diphosphorus trisulfide [Pnma, No. 62]
functional: PBEsol+D3(BJ)
remark: doubtful: it includes the strain energy of another functional's geometry
E_form: -0.22 eV atom⁻¹
observed: P2S3 (phase not stated): formation enthalpy = -19.2 kcal/mol (relative to white phosphorus)

RhCoNi₂Ag₂ [Cm, No. 8]
functional: DFT-PBEsol
computed electronic band gap: 0.00 eV

Sc₂TiN₃ [P-3m1, No. 164]
functional: DFT-PBEsol
E_form: -2.06 eV atom⁻¹

CaLiGa₃ [I-4m2, No. 119], uniaxial strain ∥ [100]: -3%
functional: DFT-PBEsol
cell volume per atom: 18.7 Å³ per atom